Simulation summary

Formula & Symmetry & System & Functional & Density of states within about 0.4 eV of the Fermi energy [states/eV per atom] \\
\hline
Sc5CNCl7 & #2 & far pair & TPSS & 0.317 \\